Simulation summary

We ran HSE on a neutral Ag vacancy defect (6-fold site) in CsAgCl3 (I4/mmm) (40-atom host supercell) and found that its density of states within about 0.4 eV of the Fermi level is 0.240 states/eV per atom. We ran HSE on Au at the Cu position (next to 6 Al and 6 Cu) in AgCu4Al3 (P3m1) (25% Au doping) and found that its density of states within about 0.4 eV of the Fermi level is 0.244 states/eV per atom.